DFT results

Calculations on the etch step (*Si)SiF3 + H2O(g) → *SiH + SiF3(OH)(g) (H2O breaking the last Si-Si back bond; once the site has reacted with 2 F2) on F-Si(100) surface (2×1, 1 F on each dimer atom) (1.18 nm² surface cell) with HSE06-D3(BJ)//r2SCAN+rVV10 (remark: not checked against measurements) yield an initial-state adsorption energy E$_{ad}$ (negative for binding) of -0.32 eV. With rev-vdW-DF2//r2SCAN+rVV10, we obtain for the reaction O-H* + HfCl4 → O-HfCl3* + HCl (first ligand exchange) on α-quartz SiO2(0001) with 9.7 geminal silanols per nm² (1.44 nm² surface cell) (remark: not checked against measurements) a pre-reaction adsorption energy, negative when bound of -0.83 eV, a reaction energy with both reactants and products at infinite separation of -0.18 eV, an E$_{rxn}$ at the most stable site found (separated products vs. separated reactants) of -0.44 eV, a reaction energy to the adsorbed product state, referenced to the separated reactants, before desorption of -0.49 eV and a desorption energy of the gas-phase product of 0.31 eV. With RPBE//r2SCAN+rVV10, we obtain for the etch step (*N)2(*NH)Si(NH2) + HF(g) → (*N)2(*NH)SiF + NH3(g) (HF replacing NH2) on amorphous Si3N4 with 4.3 NH2 and 4.3 NH per nm² (at the Si that starts bonded to N at 1.71, N at 1.71, N at 1.81 and N at 1.85 Å, whose 1.71 Å bond breaks, 1.16 nm² cell) (remark: not checked against measurements; one patch of a glass that a learned potential made; one site of one small amorphous model; the surface is metastable, as it has a lower form) an initial-state adsorption energy E$_{ad}$ (negative for binding) of -0.43 eV and a reaction energy E$_{rxn}$ (separated reactants to separated products, best of the sites sampled) of -1.11 eV. Calculations on the ligand transfer F* + BCl3 → Cl* + BFCl2, which hands Cl to a top Al atom (originally bonded to 2 O and 2 F) on a-Al$_2$O$_3$ with 7.2 F/nm² (1.11 nm² surface cell) with r2SCAN+rVV10 (remark: not checked against measurements; one patch of a glass that a learned potential made; the surface is metastable, as it has a lower form) yield a binding energy of the reactant on the surface before reaction (negative if bound) of -0.57 eV, an energy of the separated products relative to the separated reactants of -0.37 eV, a reaction energy to the adsorbed products, referenced to the separated reactants, excluding desorption of -0.86 eV and a desorption energy of the volatile product of 0.49 eV.